Q: What does DFT-PBE give for monoclinic In$_3$Ga$_2$P$_3$SbAs [Pm, No. 6]?
A: The enthalpy of mixing ΔH$_{mix}$ from the Cm end members In$_3$Ga$_2$P$_3$As$_2$ and In$_3$Ga$_2$P$_3$Sb$_2$ is 1.915 meV per atom.